Computed values

* ZrIrBi in F-43m: derived from the RPA on a second structure type (on r2SCAN's orbitals) abs(ΔE_RPA) vs. the ZrBeSi-type phase 415 meV/atom